| Crystal | System | Method | Remark | Result |
|---|---|---|---|---|
| WOCl4 adsorbed on Ir(111), with a quarter layer of O in fcc hollows (2×2) | coverage 0.98 per nm², intact | rev-vdW-DF2 | partly dissociated, with a bond stretched by over 18%; at best metastable, as a reacted form is lower in r2SCAN+rVV10; a bond of the surface opens | shortest bond from adsorbate W to surface O 1.81 Å |
| WF6 on Si0.5Ge0.5(100) where every dimer has OH on its Si atom and H on its Ge atom, these alternating sides along the row | undissociated, 0.82 molecules/nm² | r2SCAN+rVV10 | one random arrangement of the alloy | shortest bond from adsorbate W to surface O 2.21 Å; d_min(H···F) for O-H···F hydrogen bonds donated by the surface 2.02 Å; largest change in d(W–F) from the free to the adsorbed molecule 0.046 Å |
| WCl5 on the 0.25 ML hcp-O (2×2) precovered Ru(0001) surface | undissociated, 0.99 molecules/nm² | vdW-DF2 | - | shortest bond from adsorbate W to surface O 2.04 Å |
| WO2Cl2 adsorbed on hydroxylated α-cristobalite SiO2(101) with 4.9 single Si–OH groups per nm² | undissociated, 0.61 molecules/nm² | r2SCAN+rVV10 | - | shortest bond from adsorbate W to surface O 2.47 Å; shortest H-bond distance r(H···O), surface-donated 1.91 Å; largest change in d(W–O) from the free to the adsorbed molecule 0.027 Å; largest change in d(W–Cl) from the free to the adsorbed molecule 0.018 Å |
| W(NtBu)2(NMe2)2 adsorbed on amorphous Al2O3 with 7.2 OH per nm² | undissociated, 0.45 molecules/nm² | r2SCAN+rVV10 | one small patch, and a learned potential made the glass; the surface is metastable, as it has a lower form; at best metastable, as a reacted form is lower in r2SCAN+rVV10 | shortest bond from adsorbate W to surface O 2.39 Å; shortest bond from adsorbate N to surface Al 1.98 Å; d_min(H···N) for O-H···N hydrogen bonds donated by the surface 2.13 Å; largest change in d(W–N) from the free to the adsorbed molecule 0.252 Å; largest change in d(C–N) from the free to the adsorbed molecule 0.034 Å; largest change in d(C–H) from the free to the adsorbed molecule -0.012 Å |